Calculated properties

## Nb₂PdSe₃S₃ (Cm, monoclinic)
r2SCAN results
remark: doubtful: it includes the strain energy of another functional's geometry
ΔH_mix relative to PdNb₂S₆ (C2/m) and PdNb₂Se₆ (C2/m): -2.009 meV per atom